First-principles data

[r2SCAN molecular dynamics] chlorinated monoclinic HfO2(-111), with 2.3 terminal Cl and 6.9 bridging Cl per nm², one impact of a neutral 25 eV Ar atom, θ = 0° from the surface normal, impact parameter b = 0.48 Å (Cl, height 1.1 Å) and 1.72 Å (Hf, depth 0.6 Å), T_slab = 0 K, depth = 0 at the topmost host atom, negative above (remark: one trajectory, not a mean): projectile dNN (t = 50 fs) = 2.54 Å, projectile dNN (t = 92.8 fs) = 2.86 Å, projectile dNN (t = 175.4 fs) = 2.71 Å, projectile dNN (t = 250.4 fs) = 2.86 Å, projectile dNN (t = 303.7 fs) = 3.03 Å, projectile dNN (t = 348.7 fs) = 3.95 Å